Computed values

According to HSE06 (relaxed in HSE06), substitutional Cl at the O site in amorphous InGaZnO₄ quenched at 270 K/ps (mean over sites, EF = E_CBM, vs. ½Cl₂ and ½O₂) (remark: a learned potential made the glass; not checked against measurements; some of its traps are shallow in r2SCAN, and may ionise in a larger cell) has an E^f (q = -1) of 2.85 eV.